{"compound": "Ba₄MgO₅", "space_group": "I4/m", "method": "DFT (PBEsol)", "remark": "doubtful", "harmonic mean of the directional hole effective masses [mₑ]": 0.958}
{"compound": "Mg3ZnPb2S4Se2", "space_group": "P1", "method": "AM05", "harmonic mean of the directional hole effective masses [mₑ]": 1.155}
{"compound": "CsRbLi2Br4", "space_group": "Imm2", "system": "+1.2% shear strain between [100] and [010]", "method": "r2SCAN meta-GGA", "remark": "doubtful", "harmonic mean of the directional hole effective masses [mₑ]": 1.320}
{"compound": "Ca3SiO5", "space_group": "I4/mcm", "method": "mBJ", "harmonic mean of the directional hole effective masses [mₑ]": 1.570}
{"compound": "RbKSrCr₂O₈", "space_group": "R3m", "system": "biaxial ε∥ = +3%, (0001) plane", "method": "r2SCAN meta-GGA", "remark": "doubtful", "harmonic mean of the directional hole effective masses [mₑ]": 3.282}
{"compound": "Li2HgGeS2Se2", "space_group": "Fmm2", "system": "-2% biaxial strain in the (001) plane", "method": "DFT (PBEsol)", "remark": "doubtful", "harmonic mean of the directional hole effective masses [mₑ]": 0.957}
{"compound": "C12H8N2O4", "space_group": "P-1", "system": "at 2 GPa", "method": "r2SCAN+D3(BJ)", "remark": "doubtful", "harmonic mean of the directional hole effective masses [mₑ]": 6.225}
{"compound": "Na3Ba3As2Bi", "space_group": "P-62m", "method": "DFT-LDA", "harmonic mean of the directional hole effective masses [mₑ]": 0.191}